Calculated properties

Crystal; Space group; Functional; Result
Ba₃F₁₆Mg₄Sr; Cm, #8; DFT-r2SCAN; formation energy per atom -4.0 eV per atom
BaSbO3; Fm-3m; r2SCANh; atomic volume 15 Å³/atom
FeGa₂S₅; Pnma, #62; r2SCAN+rVV10; atomic volume 20 Å³/atom
TiTa3O8; Immm; DFT-PBEsol; "largest atomic magnetic moment 0.40 μB; magnetization 0.00 T; magnitude of the spin polarisation of the Fermi-level density of states 0.00 %; energy of the lowest non-ferromagnetic order relative to the ferromagnetic state -20 meV per magnetic atom"
CuFe₂S₂Se₂Tl; C2/m, #12; DFT-r2SCAN; bulk modulus B_0 26 GPa
AuHf₂V; P4/nmm, #129; DFT-r2SCAN; "mass per unit volume 13.48 g/cm3; energy above the lowest-energy combination of other phases 22 meV per atom; cohesive energy 5.53 eV per atom; DOS at E_F 0.51 per eV per atom"
manganese metagermanate ilmenite; -; the RPA on the spins' coupling (on r2SCAN+U's orbitals); RPA ferromagnetic stabilization energy -38 meV per magnetic atom
VCuSi; Pmma; DFT-r2SCAN; formation energy per atom -0.3 eV per atom